| crystal | functional | remark | activation barrier from the separately adsorbed reactants [eV] |
|---|---|---|---|
| MoOCl3* + Al* → MoOCl2* + AlCl* on Mo(110) | r2SCAN+rVV10//rev-vdW-DF2 | the same calculation in rev-vdW-DF2 missed its lab check; the saddle is mainly another motion than the bond's breaking; further bonds break past the saddle | 0.64 |
| the reaction Rh(CH2CHCHCH2)(Cp)* + H* → Rh(CH2CHCHCH2)* + CpH* on Rh(211) | optB88-vdW//rev-vdW-DF2 | the same calculation in rev-vdW-DF2 missed its lab check; the path may rise further; only an estimate, as no saddle converged | 2.08 |
| Ru(CH2CHCH2)2* + O* → Ru(CH2CHCH2)(CH2CHCH)* + OH* on Ru(0001) | r2SCAN+rVV10//rev-vdW-DF2 | the same calculation in rev-vdW-DF2 missed its lab check; a lower path, on which other bonds change too, may exist; the barrier may be far too high, as the path may not begin at the reactant's lowest pose | 1.87 |